Calculated properties

Rh(cyclo[CCH2CH2CHCHCH2CH2CH])Cp adsorbed on Rh(211) / rev-vdW-DF2 (remark: some starts fell apart, so it may be short-lived) / shortest adsorbate-surface Rh-Rh bond length: 2.55 angstrom / shortest C–Rh bond length between adsorbate and surface: 2.09 angstrom / longest carbon-carbon bond length in the adsorbate: 1.55 angstrom / longest Rh-C bond length in the adsorbate: 2.13 angstrom